First-principles data

Formula; Theory; Remark; Result
monolayer SnS stacked on monolayer SnSe; HSE06 with r2SCAN's spin-orbit shift; -; "theoretical E_g(SnSe) 1.51 eV; theoretical E_g(SnS) 2.13 eV"
Pm-3m NiAl(110) on Pnma SrSnO3(001); r2SCAN+rVV10; this method failed a lab check: work of separation; work of interfacial separation 1.97 J/m²